Calculated properties

Task: estimate the r2SCAN result for ZnAl2SiN4 (I-42m).
Answer: formation energy -1.26 eV/atom

Q: What does MS0 give for TiSnPtS6 (P3m1) (remark: doubtful: it includes the strain energy of another functional's geometry)?
A: The formation energy is -0.73 eV/atom.

Task: estimate the rev-vdW-DF2 result for SOBr2 (P2_1/m).
Answer: formation energy -0.65 eV/atom

Q: What does HSE06 give for CaLaGaSi (Amm2)?
A: The formation energy is -0.68 eV/atom.

Q: What does r2SCAN give for CrPt2 (Immm) (remark: not the ground state; doubtful)?
A: The formation energy is -0.10 eV/atom.

Q: What does mBEEF give for Ba2Au4InSi3 (P-4m2)?
A: The formation energy is -0.52 eV/atom.

Task: estimate the PBEsol result for Ba2PbSe4 (I4/mmm).
Answer: formation energy -1.08 eV/atom

Q: What does MS-PBEl give for HfCrNb2C4 (C2/m) (ferromagnetic configuration) (remark: doubtful: it includes the strain energy of another functional's geometry)?
A: The formation energy is -0.45 eV/atom.

Q: What does PET-OMat-S (machine-learned potential) give for CdSnBi2 (P4/mmm)?
A: The formation energy is 0.10 eV/atom.

Task: estimate the SOGGA result for TaAs2 (C2/m).
Answer: formation energy -0.55 eV/atom

Q: What does r2SCAN give for PdAuSn (F-43m)?
A: The formation energy is -0.11 eV/atom.

Q: What does r2SCAN give for TiCuNiGa (F-43m)?
A: The formation energy is -0.44 eV/atom.